Simulation summary

| Formula | Space group | Theory | Result |
|---|---|---|---|
| cubic MgBa2SeO6 | Fm-3m, no. 225 | HSE06 hybrid DFT | theoretical least direct gap 2.66 eV; theoretical band gap with spin-orbit coupling 2.65 eV |
| monoclinic Gd2Te4O11 | C2/c, no. 15 | HSE06 hybrid DFT | theoretical least direct gap 4.77 eV |